Simulation summary

[AMSET without the carriers' screening of phonons (r2SCAN's bands fitted to HSE06's, with spin-orbit coupling)] cadmium tin diphosphide chalcopyrite: hole mobility at 900 K (AMSET) = 35 cm² V⁻¹ s⁻¹, p-type PF_max (AMSET, 900 K) = 50.9 μW/(cm K²), AMSET-predicted Seebeck coefficient α at nh = 10¹⁹ cm⁻³ and T = 900 K = 477 uV/K, figure of merit zT at 900 K and optimal hole doping, using an assumed value of κl = 1.73, AMSET-calculated p-type mobility at 900 K along the axis with the second-highest mobility = 35 cm² V⁻¹ s⁻¹, intrinsic hole–polar-phonon scattering rate at 900 K = 79.7 per ps
[Boltzmann equation in r2SCAN+U] pyrochlore Y₂Mn₂O₇: off-diagonal share of the phonon thermal conductivity at room temperature in an r2SCAN+U BTE calculation = 11.00 %, mean relative phonon linewidth at room temperature (BTE, r2SCAN+U) = 2.40 %
[r2SCAN+U, for one domain at 0 K] Ni₂FeSbO₆ in R3: magnitude of d33 along [001] = 0.4 pC/N
[HSE] K₂Nb₃Cl₉ in C2/m: computed Eg (direct) = 1.64 eV, crystallographic density Dx = 2.95 g/cm^3, formation energy with respect to competing phases = -40 meV/atom
[Boltzmann equation in r2SCAN+U] FeTi2O2(PO4)2 in P21/c (remark: without scattering by spins): ratio of maximum to minimum directional lattice thermal conductivity at room temperature from the Boltzmann transport equation with r2SCAN+U = 1.53, smallest principal value of the lattice thermal conductivity tensor at room temperature from the Boltzmann transport equation with r²SCAN+U = 2.87 W m-1 K-1, directionally averaged κL at room temperature (BTE, r2SCAN+U) = 3.68 W m-1 K-1, average lattice thermal conductivity at room temperature for a grain size of 50 nm (r2SCAN+U) = 2.7 W m-1 K-1
[r²SCAN] CaSc₄Si₃O₁₃ in P6₃: phonon thermal conductivity κph in the direction where it is highest, from the Boltzmann equation with r2SCAN at room temperature = 5.02 W m-1 K-1
[r²SCAN] Y₂ZrO₅ in P2₁/c: static k value = 28.7
[r²SCAN] PbGe2O6 in P-31m: crystallographic density Dx = 7.67 g/cm^3, formation energy with respect to competing phases = 5 meV/atom, E_coh per atom = 4.61 eV per atom
[r²SCAN] CaMgAu in Pnma: rigidity modulus = 23 GPa, Young's modulus E = 60 GPa
[r²SCAN] ZrFe3Si2 in C2/m, (20-1) surface: work function φ = 3.62 eV
[HSE] Zn3Mn9O16 in P-4m2: computed Eg (direct) = 2.81 eV
[G0W0 from r2SCAN (with r2SCAN's spin-orbit coupling added)] Pb3TiO5 in P21: computed lowest direct energy gap at the G0W0 level including spin–orbit interaction = 4.13 eV, computed G0W0+SOC direct–fundamental gap difference = 0.17 eV
[TASK] Ag₂CdSnSeS₃ in Pc: computed difference between the minimum direct gap and the fundamental gap with the TASK functional = 0.00 eV
[r2SCAN+rVV10] Ca₂Ti₃O₈ in C2/m: V/N = 12.2 A^3/atom
[Boltzmann equation in r2SCAN+rVV10] BiScS₃ in R3c: off-diagonal share of the phonon thermal conductivity at room temperature (r2SCAN including dispersion interactions) = 13.9 %, ratio of maximum to minimum directional lattice thermal conductivity at room temperature from the Boltzmann transport equation with the r2SCAN functional = 1.24, minimum principal component of κph(300 K) from the BTE at the r²SCAN level = 2.40 W m-1 K-1, average frequency-normalised phonon broadening at room temperature from r2SCAN including dispersion interactions = 3.4 %, mean κ_lat at room temperature obtained by solving the phonon Boltzmann equation with r2SCAN force constants = 2.59 W m-1 K-1
[r²SCAN] HfZr2N in Cmc21: V/N = 17.9 A^3/atom